Simulation summary

| crystal | functional | remark | result |
|---|---|---|---|
| apatite Ca5P3O12F(11-20) with a trigonal La2O3(0001) overlayer | r2SCAN+rVV10 with HSE06 band edges | - | VBM of La2O3 relative to Ca5P3O12F 1.71 eV; CBM of La2O3 relative to Ca5P3O12F -0.565 eV |
| orthorhombic SrCO3(101) with a cubic ZnS(100) overlayer | r2SCAN+rVV10 with HSE06 band edges | - | VBM of ZnS relative to SrCO3 2.09 eV; CBM of ZnS relative to SrCO3 -0.904 eV |
| trigonal SiO2(01-11) with a cation-ordered rock-salt Li3NbO4(110) overlayer | r2SCAN+rVV10 with HSE06 band edges | - | VBM of Li3NbO4 relative to SiO2 0.866 eV; CBM of Li3NbO4 relative to SiO2 -1.51 eV |
| tetragonal BaTiO3(100) with a SiC(110) (F-43m) overlayer | r2SCAN+rVV10 with HSE06 band edges | - | VBM of SiC relative to BaTiO3 2.25 eV; CBM of SiC relative to BaTiO3 1.19 eV |
| R-3m RbLaSe2(0001) on P-3m1 Pr2O3(0001) | r2SCAN+rVV10 with HSE06 band edges | 4f levels left out | VBM of RbLaSe2 relative to Pr2O3 3.79 eV; CBM of RbLaSe2 relative to Pr2O3 1.46 eV |
| cubic Ge(110) with an orthorhombic CsS(011) overlayer | r2SCAN+rVV10 with HSE06 band edges | - | VBM of CsS relative to Ge -0.906 eV; CBM of CsS relative to Ge 1.13 eV |
| orthorhombic GeSe(100) with a cubic MgSe2(100) overlayer | r2SCAN+rVV10 with HSE06 band edges | - | VBM of MgSe2 relative to GeSe -0.948 eV; CBM of MgSe2 relative to GeSe 0.386 eV |
| kesterite-type Cu2ZnGeTe4(100) with an emplectite BiCuS2(001) overlayer | r2SCAN+rVV10 with HSE06 band edges | - | VBM of BiCuS2 relative to Cu2ZnGeTe4 -1.07 eV; CBM of BiCuS2 relative to Cu2ZnGeTe4 -0.259 eV |
| rhombohedral MoS2(0001) with a rhombohedral MgPSe3(0001) overlayer | r2SCAN+rVV10 with HSE06 band edges | - | VBM of MgPSe3 relative to MoS2 -0.912 eV; CBM of MgPSe3 relative to MoS2 0.680 eV |
| hexagonal AgCoO2(10-10) with a cubic Ge(110) overlayer | r2SCAN+rVV10 with HSE06 band edges | - | VBM of Ge relative to AgCoO2 1.76 eV; CBM of Ge relative to AgCoO2 -0.363 eV |
| monoclinic Ta2O5(100) with a trigonal GaPO4(0001) overlayer, coincidence cell 2 | r2SCAN+rVV10 with HSE06 band edges | - | VBM of GaPO4 relative to Ta2O5 -0.814 eV; CBM of GaPO4 relative to Ta2O5 1.21 eV |
| cubic ZnSe(110) with a cubic Rb2SnCl6(110) overlayer | r2SCAN+rVV10 with HSE06 band edges | - | VBM of Rb2SnCl6 relative to ZnSe -2.50 eV; CBM of Rb2SnCl6 relative to ZnSe -1.07 eV |